Computed values

When the band of the O-H stretch of weakly hydrogen-bonded OH bonded to Si (the lower in wavenumber of 2 such; one mode per cell) at the reacting site before the step O-Hf(C5H5)2Cl* + H2O → O-Hf(C5H5)2(OH)* + HCl (earlier: HfCp2Cl2 binds at O-H and loses Cl as HCl) on α-cristobalite SiO2(101) slab bearing 4.9 single silanols (≡Si-OH) per square nanometer of surface (computational cell 1.6 nm² in area) is calculated with PBEsol (remark: not checked against measurements), the IR intensity per cell with the field normal to the surface is 140 km/mol.